{"compound": "amorphous In-Ga-Zn oxide (In:Ga:Zn = 1:3:2)", "system": "defect-free, quenched sample 6", "method": "HSE06 ΔSCF on r²SCAN geometries", "remark": "such values missed their lab check; a learned potential made the glass", "change in the mean binding-energy difference O 1s less In 3d (relative to crystalline In2O3) [eV]": 0.31, "change in the mean binding-energy difference O 1s less Ga 2p (relative to crystalline β-Ga2O3) [eV]": -0.12, "change in the mean binding-energy difference O 1s less Zn 2p (relative to crystalline ZnO) [eV]": -0.20}